HSE06 run on diamond-cubic germanium (space group Fd-3m), Au on a lattice site, at the measured lattice, charge -2, spin 1/2, about Cs symmetry, nucleus: Ge with 4 Ge at 2.45 to 2.46 Å, 4.05 Å from the atom with the most spin, mean of 2 alike (remark: sensitive to the k-mesh; the isotropic part lacks core polarization) finished: isotropic hyperfine coupling A_iso of the ⁷³Ge nucleus = -11.0 MHz, b(⁷³Ge) (hyperfine tensor with A∥ = a + 2b) = -1.88 MHz